According to PBEsol, the (110) surface of Li2AgAl in F-43m (4.4 Å film) has a work function of 3.4 eV.
At the PBE level, a (110)-oriented B19 MgCd surface (t_film = 8.2 Å) shows a work function of 3.8 eV.
At the PBEsol level, a (010)-oriented monoclinic Co4SiGe3 surface in Cm, monoclinic (t_film = 7.3 Å) shows a work function of 4.8 eV.
At the RPBE level, a (110)-oriented rocksalt scandium mononitride surface (t_film = 11.1 Å) shows a work function of 2.9 eV.